Ca2NiAgC (P4/mmm, No. 123), neutral C-on-Ni antisite defect, 30 atoms per supercell, pure elements as reference by DFT (LDA) (remark: doubtful: it includes the strain energy of another functional's geometry) → formation energy 0.97 eV
MoGaO4 (I4_1md, No. 109), neutral Ga-on-Mo antisite defect, 36 atoms per supercell, pure elements as reference by DFT-HSE06 (remark: doubtful: it includes the strain energy of another functional's geometry) → formation energy 1.62 eV